O vacancy with added 2 H near the interface of Al2O3 on Si(001), 0.2 Å into the amorphous Al2O3 from interface 1, the upper (001) face of Si against Al2O3
functional: HISS
remark: one site in one model; not checked against measurements
ΔE_pass (molecular H2 reference, EF at Si midgap, negative if exothermic): -0.46 eV

regular Si-Si bond with added H near the interface of SiO2 on Si(001), 0.2 Å into the amorphous SiO2 from interface 2
functional: r²SCAN
remark: one site in one model; the passivant doesn't stay bonded at the defect; the defect moves or rebonds away from this site; not checked against measurements
ΔE_pass (molecular H2 reference, EF at Si midgap, negative if exothermic): 0.90 eV

Si₂N dangling-bond center near the Si(001)–Si3N4 interface after H addition, 4.4 Å into the amorphous Si3N4 from interface 1
functional: HISS
remark: one site in one model; a lower structure may be missing; not checked against measurements
ΔE_pass (molecular H2 reference, EF at Si midgap, negative if exothermic): -1.86 eV

oxygen-vacancy–hydrogen complex near the interface of an amorphous Al2O3 film on amorphous In3GaZn2O8, 6.7 Å into the amorphous In3GaZn2O8 from interface 2
functional: r²SCAN
remark: one site in one model; the defect moves or rebonds away from this site; a lower structure may be missing; the passivant doesn't stay bonded at the defect; includes a wider rearrangement of the stack; not checked against measurements
DFT reaction energy of passivation against H2 molecules, EF at mid-gap in amorphous In3GaZn2O8 (negative values exothermic): -1.04 eV

Si dangling bond (backed by three N) with added H near the interface of SiO2 on Si3N4 (model 2), 2.3 Å into the amorphous Si3N4 from interface 1
functional: HISS
remark: one site in one model; a lower structure may be missing; not checked against measurements
DFT reaction energy of passivation against H2 molecules, EF at mid-gap in amorphous Si3N4 (negative values exothermic): -1.87 eV

Fe_In-H complex near the amorphous Al2O3/bixbyite In2O3(001) interface, 3.7 Å into the bixbyite In2O3 from interface 1
functional: r²SCAN
remark: one site in one model; not checked against measurements
ΔE_pass (vs. molecular H2, EF at bixbyite In2O3 midgap, negative if exothermic): -1.21 eV

oxygen-vacancy–hydrogen complex near the interface of an amorphous Al2O3 film on amorphous InGaZn4O7, 0.4 Å into the amorphous Al2O3 from interface 2
functional: HISS
remark: one site in one model; a nearby site is lower; a lower state of another sort isn't counted; includes a wider rearrangement of the stack; an unsure charge correction; a lower structure may be missing; the passivant doesn't stay bonded at the defect; not checked against measurements
DFT reaction energy of passivation against H2 molecules, EF at mid-gap in amorphous InGaZn4O7 (negative values exothermic): -3.10 eV

an O dangling bond (backed by two Al) with added H near the interface of amorphous Al2O3 on monolayer WSe2, 1.5 Å into the amorphous Al2O3 from interface 1
functional: HISS
remark: one site in one model; a lower structure may be missing; not checked against measurements
passivation reaction energy (negative if exothermic) exchanging atoms with H2 molecules (Fermi level at mid-gap of monolayer WSe2): -0.56 eV

an N dangling bond (backed by three Al) with added H near the interface of Al2O3 on Al0.25Ga0.75N(0001), 1.3 Å into the Al0.25Ga0.75N from interface 2, the N face, (000-1), of Al0.25Ga0.75N against Al2O3
functional: r²SCAN
remark: one site in one model; a lower structure may be missing; not checked against measurements
final-minus-initial energy of the passivation reaction, exchanging atoms with molecular H2, at EF = Ev + Eg/2 of Al0.25Ga0.75N: -1.98 eV

Si_In with added H near the a-HfO2/a-In3GaZn2O8 interface, 3.3 Å into the amorphous In3GaZn2O8 from interface 1
functional: HISS
remark: one site in one model; not checked against measurements
DFT reaction energy of passivation against H2 molecules, EF at mid-gap in amorphous In3GaZn2O8 (negative values exothermic): -1.76 eV

near-interface O dangling-bond defect (O bonded to two Al) with additional H in a-Al2O3/monolayer MoS2, 1.8 Å into the amorphous Al2O3 from interface 1
functional: HISS
remark: one site in one model; a lower structure may be missing; not checked against measurements
passivation reaction energy (negative if exothermic) exchanging atoms with H2 molecules (Fermi level at mid-gap of monolayer MoS2): -2.24 eV

Si dangling bond (backed by two Si and one Ge) with added H near the interface of SiO2 on Si0.75Ge0.25(110) strained to Si, 0.9 Å into the Si0.75Ge0.25 from interface 2
functional: HISS
remark: one site in one model; a lower structure may be missing; the same calculation in HSE06 missed its lab check
final-minus-initial energy of the passivation reaction, exchanging atoms with molecular H2, at EF = Ev + Eg/2 of Si0.75Ge0.25: -1.12 eV

Al_Ga with added H near the a-Al2O3/a-InGaZnO4 interface, 6.3 Å into the amorphous InGaZnO4 from interface 1
functional: HSE06
remark: one site in one model; includes a wider rearrangement of the stack; not checked against measurements
DFT reaction energy of passivation against H2 molecules, EF at mid-gap in amorphous InGaZnO4 (negative values exothermic): -2.16 eV

oxygen-vacancy–hydrogen complex near the interface of an amorphous HfO2 film on amorphous InGaZn4O7, 0.2 Å into the amorphous HfO2 from interface 1
functional: HISS
remark: one site in one model; the defect moves or rebonds away from this site; a lower structure may be missing; the passivant doesn't stay bonded at the defect; includes a wider rearrangement of the stack; not checked against measurements
DFT reaction energy of passivation against H2 molecules, EF at mid-gap in amorphous InGaZn4O7 (negative values exothermic): -1.70 eV

Sn_Ga with added H near the a-Al2O3/a-InGa3Zn2O8 interface, 0.7 Å into the amorphous InGa3Zn2O8 from interface 1
functional: HISS
remark: one site in one model; an unsure charge correction; not checked against measurements
DFT reaction energy of passivation against H2 molecules, EF at mid-gap in amorphous InGa3Zn2O8 (negative values exothermic): -2.20 eV

(Al_Ga + H) near the a-SiO2/a-InGaZnO4 interface (model 2), 4.1 Å into the amorphous InGaZnO4 from interface 1
functional: HSE06
remark: one site in one model; not checked against measurements
DFT reaction energy of passivation against H2 molecules, EF at mid-gap in amorphous InGaZnO4 (negative values exothermic): -1.81 eV